First-principles data

We ran MACE-MPA-0+D3(BJ) (machine-learned potential) on Cs₂Se₃ in #36 (remark: doubtful: it relaxed to a cell whose proportions differ from the given one's by over 8%) and found that its formation energy is -0.89 eV per atom.
When AgP₂SbSe₆ in #5 is calculated with r2SCAN+D3(BJ), the formation energy is -0.19 eV per atom.
When HfNbO₆Sr₂ in #123 is calculated with DFT-PBE (remark: doubtful: it includes the strain energy of another functional's geometry), the formation energy is -3.06 eV per atom.
We ran DFT-PBEsol on Hf₂KO₆Sc in #123 and found that its formation energy is -3.03 eV per atom.
When ZrTaGe2 in Pmmm is calculated with PET-OMAD-S (machine-learned potential), the formation energy is -0.38 eV per atom.
We ran DFT-PBEsol on KMnSe₂ in #160 (remark: not the ground state) and found that its formation energy is -0.68 eV per atom.
When Ag₂In₃ in #12 is calculated with PBEsol+D3(BJ) (remark: doubtful: it includes the strain energy of another functional's geometry), the formation energy is 0.02 eV per atom.
When L10 FePd in P4/mmm (spins ferromagnetic) is calculated with DFT-r2SCAN (remark: doubtful: it includes the strain energy of another functional's geometry), the formation energy is -0.11 eV per atom.
When ordered AlSe₀.₅S₀.₅ in #160 is calculated with PBEsol+D3(BJ), the formation energy is -0.77 eV per atom.
When Pd3Ag2CuSn2 in Pmm2 is calculated with DFT-PBEsol, the formation energy is -0.27 eV per atom.
As measured, La2Al2O6 (R-3c) has a formation enthalpy of -3588 kJ/mol, or -3.7185 eV/atom (298 K). We ran DFT-PBEsol on cubic AlLaO3 in Pm-3m and found that its formation energy is -3.40 eV per atom.
When spinel Sn3N4 in Fd-3m is calculated with DFT-r2SCAN (remark: doubtful: it includes the strain energy of another functional's geometry), the formation energy is 0.00 eV per atom.
When ordered In₀.₇₅Al₀.₂₅P in #121 is calculated with DFT-PBEsol, the formation energy is -0.31 eV per atom.
We ran PBE+D3(BJ) on PtS₂Se₂Ti in #6 and found that its formation energy is -0.80 eV per atom.
When Bi₂MnS₄ in #166 is calculated with TPSS (remark: doubtful: it includes the strain energy of another functional's geometry), the formation energy is -0.42 eV per atom.
We ran DFT-PBEsol on Al₂HfO₆Pb in #155 (remark: doubtful: it includes the strain energy of another functional's geometry) and found that its formation energy is -2.66 eV per atom.
We ran DFT-PBE on AlAsInSb in #25 and found that its formation energy is -0.22 eV per atom.
When Mo2N (phase not stated) is measured, the formation enthalpy is -19.5 kcal/mol (298.15 K, combustion calorimetry). We ran DFT-PBE on dimolybdenum nitride in #162 (remark: doubtful: it includes the strain energy of another functional's geometry) and found that its formation energy is -0.27 eV per atom.
We ran DFT-PBEsol on MoSi₆TaZr in #3 and found that its formation energy is -0.58 eV per atom.
We ran r2SCAN+rVV10 on GeBiSb3Se7 in P3m1 and found that its formation energy is -0.29 eV per atom.
We ran MACE-MPA-0 (machine-learned potential) on Ga3P2As in Cc and found that its formation energy is -0.41 eV per atom.
We ran DFT (LDA) on Ge9Si in R3m (remark: doubtful: it includes the strain energy of another functional's geometry) and found that its formation energy is 0.02 eV per atom.
When palladium diselenide in #205 is calculated with AM05 (remark: doubtful: it includes the strain energy of another functional's geometry), the formation energy is -0.27 eV per atom.
We ran DFT-PBE on Al₆GaO₁₂Y in #1 and found that its formation energy is -2.83 eV per atom.